Simulation summary

Q: What does DFT (r2SCAN) give for chalcopyrite AgGaTe₂ (elements: metals)?
A: The energy cost of the most favourable interchange of two atoms of different species is 1.12 eV.

Task: estimate the DFT (r2SCAN) result for Ga3 Mn5 (Cmmm).
Answer: energy cost of the most favourable interchange of two atoms of different species 0.05 eV

Q: What does DFT (r2SCAN) give for Ag3 Al1 (Pmmn)?
A: The energy cost of the most favourable interchange of two atoms of different species is 0.02 eV.

Task: estimate the DFT (r2SCAN) result for Bi1 N1 Sr3 (Pm3̄m).
Answer: energy cost of the most favourable interchange of two atoms of different species 7.18 eV